Crystal, Space group, Case, Method, Remark, Mean distance to the nearest neighbour [Å], Distance between the film's outermost nuclei [Å], Shortest distance between two atoms [Å]
iron nitride Fe3N2, "Pnma, orthorhombic", "(100) slab, 5.7 Å film", PBEsol, doubtful, 1.855, 4.838, 1.789
BaPt intermetallic, "P6_3/mmc, hexagonal", "(11-20) slab, 12.5 Å film", r²SCAN, -, 2.920, 10.28, 2.731